Crystal	Space group	Method	Result
AuIn$_2$	P2$_1$/m	r2SCAN meta-GGA	partial DOS of Au 5d states at E$_F$ per eV and Au atom 0.089; partial DOS of In 5s states at E$_F$ per eV and In atom 0.13; partial DOS of In 5p states at E$_F$ per eV and In atom 0.34
Sr$_2$MgReO$_6$	C2/m	r2SCAN meta-GGA	partial DOS of Sr 4d states at E$_F$ per eV and Sr atom 0.077; partial DOS of Re 5d states at E$_F$ per eV and Re atom 1.92; partial DOS of O 2p states at E$_F$ per eV and O atom 0.21
orthorhombic URe$_2$	-	r2SCAN meta-GGA	partial DOS of U 6d states at E$_F$ per eV and U atom 0.35; partial DOS of U 5f states at E$_F$ per eV and U atom 1.95; partial DOS of Re 5d states at E$_F$ per eV and Re atom 0.50
Ca$_8$Mg$_2$In	Imm2	r2SCAN meta-GGA	partial DOS of Ca 3d states at E$_F$ per eV and Ca atom 0.75; partial DOS of In 5s states at E$_F$ per eV and In atom 0.008; partial DOS of In 5p states at E$_F$ per eV and In atom 0.74
MgPd7Cu4	P-1	r2SCAN meta-GGA	partial DOS of Pd 4d states at E$_F$ per eV and Pd atom 0.43; partial DOS of Cu 3d states at E$_F$ per eV and Cu atom 0.12
Sc2AuAl2	P4/mbm	r2SCAN meta-GGA	partial DOS of Sc 3d states at E$_F$ per eV and Sc atom 1.10; partial DOS of Au 5d states at E$_F$ per eV and Au atom 0.090; partial DOS of Al 3p states at E$_F$ per eV and Al atom 0.23
CuAg$_2$Zn$_4$	C2/m	r2SCAN meta-GGA	partial DOS of Cu 3d states at E$_F$ per eV and Cu atom 0.063; partial DOS of Ag 4d states at E$_F$ per eV and Ag atom 0.033; partial DOS of Zn 3d states at E$_F$ per eV and Zn atom 0.006
La3InB	Pm-3m	r2SCAN meta-GGA	partial DOS of La 5d states at E$_F$ per eV and La atom 0.92; partial DOS of La 4f states at E$_F$ per eV and La atom 0.079; partial DOS of In 5s states at E$_F$ per eV and In atom 0.012; partial DOS of In 5p states at E$_F$ per eV and In atom 1.19; partial DOS of B 2p states at E$_F$ per eV and B atom 0.71
MnAl$_2$	Cmcm	r2SCAN meta-GGA	partial DOS of Mn 3d states at E$_F$ per eV and Mn atom 0.62; partial DOS of Al 3p states at E$_F$ per eV and Al atom 0.15
ScPtZn$_2$	Fm$\bar{3}$m	r2SCAN meta-GGA	partial DOS of Sc 3d states at E$_F$ per eV and Sc atom 0.72; partial DOS of Pt 5d states at E$_F$ per eV and Pt atom 0.18; partial DOS of Zn 3d states at E$_F$ per eV and Zn atom 0.008
Ba$_2$MgAl$_3$Ge$_4$	P$\bar{4}$m2	r2SCAN meta-GGA	partial DOS of Ba 5d states at E$_F$ per eV and Ba atom 0.22; partial DOS of Al 3p states at E$_F$ per eV and Al atom 0.23; partial DOS of Ge 4s states at E$_F$ per eV and Ge atom 0.050; partial DOS of Ge 4p states at E$_F$ per eV and Ge atom 0.20
USn4Se7	Cm	r²SCAN+rVV10	partial DOS of U 6d states at E$_F$ per eV and U atom 0.17; partial DOS of U 5f states at E$_F$ per eV and U atom 0.93; partial DOS of Sn 5s states at E$_F$ per eV and Sn atom 0.19; partial DOS of Sn 5p states at E$_F$ per eV and Sn atom 0.069; partial DOS of Se 4p states at E$_F$ per eV and Se atom 0.21
DyZnIn	P6$_3$/mmc	r2SCAN meta-GGA	partial DOS of Dy 5d states at E$_F$ per eV and Dy atom 1.19; partial DOS of Zn 3d states at E$_F$ per eV and Zn atom 0.019; partial DOS of In 5s states at E$_F$ per eV and In atom 0.008; partial DOS of In 5p states at E$_F$ per eV and In atom 0.36
MgAgSn2	P4/mmm	r2SCAN meta-GGA	partial DOS of Ag 4d states at E$_F$ per eV and Ag atom 0.053; partial DOS of Sn 5s states at E$_F$ per eV and Sn atom 0.068; partial DOS of Sn 5p states at E$_F$ per eV and Sn atom 0.39
Ca$_2$PdP	P2$_1$/m	r2SCAN meta-GGA	partial DOS of Ca 3d states at E$_F$ per eV and Ca atom 0.39; partial DOS of Pd 4d states at E$_F$ per eV and Pd atom 0.22; partial DOS of P 3p states at E$_F$ per eV and P atom 0.56
Ba$_5$Zn$_4$Ga	P4/mmm	r2SCAN meta-GGA	partial DOS of Ba 5d states at E$_F$ per eV and Ba atom 0.79; partial DOS of Zn 3d states at E$_F$ per eV and Zn atom 0.005; partial DOS of Ga 4s states at E$_F$ per eV and Ga atom 0.042; partial DOS of Ga 4p states at E$_F$ per eV and Ga atom 0.78
Y$_7$Zr	Fm$\bar{3}$m	r2SCAN meta-GGA	partial DOS of Y 4d states at E$_F$ per eV and Y atom 1.01; partial DOS of Zr 4d states at E$_F$ per eV and Zr atom 1.37
PdF$_4$	Cmce	r²SCAN+rVV10	partial DOS of Pd 4d states at E$_F$ per eV and Pd atom 0.60; partial DOS of F 2p states at E$_F$ per eV and F atom 0.32
Ag$_8$AlSn$_2$	P$\bar{1}$	r2SCAN meta-GGA	partial DOS of Ag 4d states at E$_F$ per eV and Ag atom 0.045; partial DOS of Al 3p states at E$_F$ per eV and Al atom 0.42; partial DOS of Sn 5s states at E$_F$ per eV and Sn atom 0.091; partial DOS of Sn 5p states at E$_F$ per eV and Sn atom 0.45
La$_2$Zn$_2$InGa	P3m1	r2SCAN meta-GGA	partial DOS of La 5d states at E$_F$ per eV and La atom 0.16; partial DOS of La 4f states at E$_F$ per eV and La atom 0.013; partial DOS of Zn 3d states at E$_F$ per eV and Zn atom 0.003; partial DOS of In 5s states at E$_F$ per eV and In atom 0.001; partial DOS of In 5p states at E$_F$ per eV and In atom 0.078; partial DOS of Ga 4s states at E$_F$ per eV and Ga atom 0.001
Sc2GeSe	Pmmn	r2SCAN meta-GGA	partial DOS of Sc 3d states at E$_F$ per eV and Sc atom 0.19; partial DOS of Ge 4s states at E$_F$ per eV and Ge atom 0.001; partial DOS of Ge 4p states at E$_F$ per eV and Ge atom 0.15; partial DOS of Se 4p states at E$_F$ per eV and Se atom 0.045
Y$_8$P$_3$S$_4$	C2/m	r2SCAN meta-GGA	partial DOS of Y 4d states at E$_F$ per eV and Y atom 0.57; partial DOS of P 3p states at E$_F$ per eV and P atom 0.085; partial DOS of S 3p states at E$_F$ per eV and S atom 0.053
BaMgPd$_2$	Pmmn	r2SCAN meta-GGA	partial DOS of Ba 5d states at E$_F$ per eV and Ba atom 0.53; partial DOS of Pd 4d states at E$_F$ per eV and Pd atom 0.12
CaYRh$_4$Ge$_4$	P4/mmm	r2SCAN meta-GGA	partial DOS of Ca 3d states at E$_F$ per eV and Ca atom 0.24; partial DOS of Y 4d states at E$_F$ per eV and Y atom 0.86; partial DOS of Rh 4d states at E$_F$ per eV and Rh atom 0.39; partial DOS of Ge 4s states at E$_F$ per eV and Ge atom 0.031; partial DOS of Ge 4p states at E$_F$ per eV and Ge atom 0.22
Zr4GeSb7	Pm	r2SCAN meta-GGA	partial DOS of Zr 4d states at E$_F$ per eV and Zr atom 0.37; partial DOS of Ge 4s states at E$_F$ per eV and Ge atom 0.045; partial DOS of Ge 4p states at E$_F$ per eV and Ge atom 0.11; partial DOS of Sb 5s states at E$_F$ per eV and Sb atom 0.023; partial DOS of Sb 5p states at E$_F$ per eV and Sb atom 0.17
Ba2RhHfO6	Fm-3m	r2SCAN meta-GGA	partial DOS of Ba 5d states at E$_F$ per eV and Ba atom 0.059; partial DOS of Rh 4d states at E$_F$ per eV and Rh atom 2.13; partial DOS of Hf 5d states at E$_F$ per eV and Hf atom 0.030; partial DOS of O 2p states at E$_F$ per eV and O atom 0.29
ZrPtAuIn	F$\bar{4}$3m	r2SCAN meta-GGA	partial DOS of Zr 4d states at E$_F$ per eV and Zr atom 0.83; partial DOS of Pt 5d states at E$_F$ per eV and Pt atom 0.25; partial DOS of Au 5d states at E$_F$ per eV and Au atom 0.13; partial DOS of In 5s states at E$_F$ per eV and In atom 0.028; partial DOS of In 5p states at E$_F$ per eV and In atom 0.34
Hf2FeRu	P4/mmm	r2SCAN meta-GGA	partial DOS of Hf 5d states at E$_F$ per eV and Hf atom 0.19; partial DOS of Fe 3d states at E$_F$ per eV and Fe atom 0.33; partial DOS of Ru 4d states at E$_F$ per eV and Ru atom 0.14
La6Bi5Se	C2/m	r²SCAN+rVV10	partial DOS of La 5d states at E$_F$ per eV and La atom 0.36; partial DOS of La 4f states at E$_F$ per eV and La atom 0.050; partial DOS of Bi 6s states at E$_F$ per eV and Bi atom 0.001; partial DOS of Bi 6p states at E$_F$ per eV and Bi atom 0.063; partial DOS of Se 4p states at E$_F$ per eV and Se atom 0.028
KCu$_2$PdBr$_8$	P$\bar{1}$	r²SCAN+U+rVV10	partial DOS of Cu 3d states at E$_F$ per eV and Cu atom 0.44; partial DOS of Pd 4d states at E$_F$ per eV and Pd atom 0.51; partial DOS of Br 4p states at E$_F$ per eV and Br atom 0.29
Ti2VPd9	P4/mmm	r2SCAN meta-GGA	partial DOS of Ti 3d states at E$_F$ per eV and Ti atom 0.36; partial DOS of V 3d states at E$_F$ per eV and V atom 1.05; partial DOS of Pd 4d states at E$_F$ per eV and Pd atom 0.080
Pd$_4$PtCu$_3$	Immm	r2SCAN meta-GGA	partial DOS of Pd 4d states at E$_F$ per eV and Pd atom 1.03; partial DOS of Pt 5d states at E$_F$ per eV and Pt atom 1.05; partial DOS of Cu 3d states at E$_F$ per eV and Cu atom 0.17